surface-fluorinated monoclinic HfO₂(1̄11) (F areal density 18.3 nm⁻²), one impact of a neutral 75 eV Ar atom, 0° incidence (along the normal), aimed 0.1 Å from the top Hf atom, passing an F 1.8 Å above the top at 0.54 Å and an Hf at the top at 0.10 Å, slab temperature 0 K, depths from the uppermost host atom, positive into the slab / r2SCAN molecular dynamics (remark: one trajectory, not a mean) / ΔPE at 154.3 fs: 26.27 eV / ΔPE at 488.7 fs: 17.20 eV